DFT results

At the r²SCAN molecular dynamics level, the recoil ejection of SiF from the surface of H-passivated Si(100)-2×1 (one H on every dimer atom) after H-to-F exchange at an areal density of 1.7 nm⁻² (kick along the outward normal to the group SiF as a whole, which has 3 Si-Si bonds to the surface and whose Si lies 1.51 Å below the highest atom, 1.18 nm² cell at 0 K, one trajectory after a recoil of 8.683 eV) shows a greatest force pulling the SiF back of 4.68 eV/Å, a rise of the SiF at the greatest force of 1.20 Å, an angle of its flight from the normal (as the SiF comes clear) of 44 degrees, a kinetic energy of its lateral motion (as the SiF comes clear) of 0.54 eV, a kinetic energy of its rotation and vibration (as the SiF comes clear) of 0.04 eV and a kinetic energy of the slab (as the SiF comes clear) of 0.69 eV.